Simulation summary

Q: What does DFT (r2SCAN) give for AgZnGaS3 (Cm)?
A: The total magnetic moment per atom is 0.0 μ_B/atom.

Q: What does DFT (r2SCAN) give for high-pressure cubic palladium(II) fluoride?
A: The shear modulus μ is 35 GPa and the Young's modulus E is 96 GPa.

Task: estimate the DFT (r2SCAN) result for CsGaP2 (P21/c).
Answer: lattice thermal conductivity along the most conductive direction at 300 K (BTE, r2SCAN) 2.61 W m-1 K-1

Task: estimate the DFT (r2SCAN) result for Rb2HgZn2GeTe6 (C2/c) (temperature: 300).
Answer: phonon thermal conductivity along the c axis at 300 K from r2SCAN Boltzmann transport calculations 0.21 W m-1 K-1

Task: estimate the LAK result for Gd2ZnAs2O (R-3m).
Answer: average volume per atom 21 Å^3/atom

Q: What does DFT (r2SCAN) give for Fe5OsBe4Si6 (P4/mmm)?
A: The ρ_calc is 6.94 g/cm^3, the cohesive energy (E_coh) is 4.91 eV/atom and the DOS at the Fermi level is 0.042 per eV per atom.

Task: estimate the Boltzmann equation in r²SCAN, with Be's mass set to 37.2 result for CuBe2BS4 (I-42m) (temperature: 300, mass of: Be, mass: 37.2).
Answer: r2SCAN Boltzmann-transport lattice thermal conductivity κ_lat at 300 K, averaged over x, y and z, with the mass of one element artificially changed 18.65 W m-1 K-1, r2SCAN Boltzmann-transport lattice thermal conductivity κl along the best-conducting direction at 300 K after mass substitution on one element 20.51 W m-1 K-1, lowest directional κL at 300 K (r2SCAN, phonon BTE, mass of one element altered) 17.73 W m-1 K-1, lattice thermal conductivity anisotropy κ_max/κ_min at 300 K with one element's mass changed (BTE, r2SCAN) 1.16, isotopically pure average lattice thermal conductivity at 300 K (r2SCAN, BTE, one element's mass changed) 18.89 W m-1 K-1 and average frequency-normalised phonon broadening at 300 K from Boltzmann transport in r2SCAN with a modified mass for one element 1.03 %

Q: What does hybrid DFT (HSE06) give for Cu10HgZn4Ge4SiTe20 (I-4)?
A: The computed band-gap energy is 0.8 eV.